[vdW-DF-C09] AuO2F6 (P-1, No. 2), at p = 1.5 GPa (remark: doubtful: the average over energy may be far from the value at the Fermi level itself, and can even change the other way): density of states within about 0.2 eV of the Fermi level = 0.882 states/eV per atom
[AM05] KLaRu2O6 (P4/mmm, No. 123): density of states within about 0.2 eV of the Fermi level = 0.702 states/eV per atom
[DFT-PBEsol] BaCaNb2O6 (Fm-3m), on the lattice of BaSrNb2O6: density of states within about 0.2 eV of the Fermi level = 0.255 states/eV per atom, shear modulus (Hill average) = 82.76 GPa, Young's modulus (Hill average) = 215.3 GPa, elastic constant C11 = 349.6 GPa, elastic constant C12 = 95.37 GPa, elastic constant C44 = 61.68 GPa
[DFT-PBE] Zr4Al3 (P6/mmm, No. 191), +2.4% equibiaxial strain in (0001), other strain components zero: density of states within about 0.2 eV of the Fermi level = 0.507 states/eV per atom, energy relative to the unstrained cell = 16.63 meV/atom, mean in-plane stress, positive in tension = 5.673 GPa
[DFT-r2SCAN] MgGa2As2 (Cmmm, No. 65) (remark: doubtful: the k-mesh, or the interpolation on it, may be too coarse): density of states within about 0.2 eV of the Fermi level = 0.368 states/eV per atom
[DFT-r2SCAN] Pt2ZnSn (F-43m), at 16 GPa: density of states within about 0.2 eV of the Fermi level = 0.351 states/eV per atom, mean Fermi velocity = 9.514 10⁵ m/s
[PBE+D3(BJ)] ordered Al2Se1.5Te1.5 (P2/m, No. 10), -0.5% (001) biaxial strain: density of states within about 0.2 eV of the Fermi level = 0.180 states/eV per atom, energy relative to the unstrained cell = 0.561 meV/atom, mean in-plane stress, positive in tension = -0.662 GPa
[DFT-PBE] Ti4NbN5 (R-3m, No. 166), +3% axial strain along [0001] at fixed cross-section: density of states within about 0.2 eV of the Fermi level = 0.410 states/eV per atom
[AM05] cobalt monoboride (Pnma, No. 62) (remark: doubtful): density of states within about 0.2 eV of the Fermi level = 0.170 states/eV per atom
[DFT-PBEsol] LiNiAl2 (Fm-3m, No. 225): density of states within about 0.2 eV of the Fermi level = 0.248 states/eV per atom, mean Fermi velocity = 9.372 10⁵ m/s
[RPBE] Na3SbAs2Cl2 (Fmm2, No. 42), at p = 3 GPa (remark: doubtful): density of states within about 0.2 eV of the Fermi level = 0.346 states/eV per atom
[DFT-PBEsol] W6RhPt (P4/mmm, No. 123), +2% (001) biaxial strain: density of states within about 0.2 eV of the Fermi level = 0.911 states/eV per atom, energy relative to the unstrained cell = 10.10 meV/atom, mean in-plane stress, positive in tension = 4.785 GPa
[SCAN] Zn3GeTe (Pmmm, No. 47): density of states within about 0.2 eV of the Fermi level = 0.292 states/eV per atom
[DFT-PBE] NiPt3GeSi3 (Pm, No. 6), -3.6% (010) biaxial strain: density of states within about 0.2 eV of the Fermi level = 0.292 states/eV per atom, energy relative to the unstrained cell = 29.82 meV/atom, mean in-plane stress, positive in tension = -9.147 GPa
[DFT-PBEsol] ordered Hf0.5Zr0.5 (P-6m2, No. 187), +3% (0001) biaxial strain: density of states within about 0.2 eV of the Fermi level = 0.879 states/eV per atom, energy relative to the unstrained cell = 21.21 meV/atom, mean in-plane stress, positive in tension = 4.977 GPa
[DFT-r2SCAN] CoFe (Cmmm): density of states within about 0.2 eV of the Fermi level = 0.510 states/eV per atom, mean Fermi velocity = 5.617 10⁵ m/s, spin polarisation near the Fermi level = -48.34 %, largest spin moment on one atom = 2.766 μB [observed: CoFe (Pm-3m): ordered moment = 2.8 μB (for Fe, ordered alloy, approximate, neutron diffraction and magnetization)]